Calculated properties

zinc-blende gallium arsenide, Tc replacing Ga, charge 0, atom: Ga with 4 As at 2.45 to 2.47 Å, 4.0 Å from the defect by PBEsol ΔSCF on r²SCAN geometries (remark: such values missed their lab check, which had only other elements; one k-point can split like atoms by about 0.3 eV) => core-level Ga 2p binding-energy shift (relative to the perfect crystal) -0.12 eV
amorphous In-Ga oxide (In:Ga = 1:5), Ga atom (neighbours O at 1.84, 1.92 and 2.02 Å; H at 1.58 Å; nearest metal Ga at 2.89 Å; 1.58 Å from the defect) at an O vacancy holding one H (charge -1; as H on metal; the missing O was bonded to 3 Ga; nearest metals Ga at 2.0 Å, Ga at 2.2 Å, Ga at 2.2 Å, Ga at 3.4 Å and In at 3.5 Å) by r²SCAN ΔSCF (remark: not checked against measurements; a learned potential made the glass; it may ionize in a larger cell; metals trap two of the electrons, and in HSE06 such forms are almost never as stable as charge +1; without the cell's charged background, about 0.2 eV higher per unit of positive charge) => core-level Ga 2p binding-energy shift (relative to its element's mean in the defect-free film) -0.02 eV